DFT results

| crystal | space group | functional | result |
|---|---|---|---|
| Zr3RuO | Cmcm | r2SCAN | V/N 16.8 A^3/atom |
| Mn₂IrPt₉ | P4/mmm, tetragonal | r2SCAN | magnetic moment 0.00 μ_B/atom |
| CsTlTeSe₃ | Cmcm, orthorhombic | r²SCAN+rVV10 | nearest-neighbour bond length d(Te–Se) 2.50 Å; nearest-neighbour bond length d(Tl–Se) 3.14 Å; nearest-neighbour bond length d(Cs–Se) 3.68 Å |
| Ca₃Cu₃Si | C2/m, monoclinic | r2SCAN | ω_p 3.25 eV; rms Fermi velocity ⟨v_F²⟩^(1/2) 4.37 ×10⁵ m/s; product of resistivity and mean free path 22.0 ×10⁻¹⁶ Ω m²; min. plasma freq. 2.11 eV; plasma frequency along the direction where it is highest 3.86 eV; ρλ along the most favorable axis 16.7 ×10⁻¹⁶ Ω m² |
| BaRh₂Sn | P6₃/mmc, hexagonal | r2SCAN | electron occupation of the 5p subshell per barium atom 6.0; DOS-weighted average of E − E_F over occupied Ba 5p states -13.44 eV; electron occupation of the 4d subshell per rhodium atom 8.6; DOS-weighted average of E − E_F over occupied Rh 4d states -1.87 eV; electron occupation of the 5s subshell per tin atom 1.4; DOS-weighted average of E − E_F over occupied Sn 5s states -7.88 eV |
| Zr₂Te₃ | R3̄, rhombohedral | r²SCAN+rVV10 | bulk modulus B 58 GPa |
| In₄Te₃ | Pnnm, orthorhombic | r²SCAN+rVV10 | electron mass parallel to the a-axis 0.18 m₀; electron effective mass m_e* along the b direction 0.20 m₀; conduction-band effective mass along c 0.20 m₀ |
| D019 Ni₃Al | - | r2SCAN | V/N 11.0 A^3/atom |
| Zr3NiIr2ZnIn2 | Amm2 | r2SCAN | bulk modulus B 151 GPa |
| TiV₂Ga | Cmcm, orthorhombic | r2SCAN | electric field gradient V_zz at Ti 3.03 ×10²¹ V/m²; EFG asymmetry (Ti) 0.36; absolute value of eQV_zz/h at the titanium nucleus 18.1 MHz; highest nuclear quadrupole resonance frequency of titanium 3.83 MHz; electric field gradient V_zz at Ga 7.39 ×10²¹ V/m²; EFG asymmetry (Ga) 0.01 |
| Cu₂RhIn | P4/mmm, tetragonal | r2SCAN | bulk modulus B 159 GPa |
| SrMgZn₂In | Imm2, orthorhombic | r2SCAN | average Bader volume per Sr atom 20.5 Å3; average Bader volume per Mg atom 8.4 Å3; average Bader volume per Zn atom 26.1 Å3; average Bader volume per In atom 37.3 Å3 |